Computed values

Compound & Symmetry & System & Method & Result \\
\hline
YFe$_2$Al$_2$ & I4/mmm & - & vdW-DF-cx & magnetic moment 0.23 μB per atom \\
CrMoO$_6$ & P4/mmm & at 2.5 GPa & DFT-PBEsol & calculated band gap 0.00 eV \\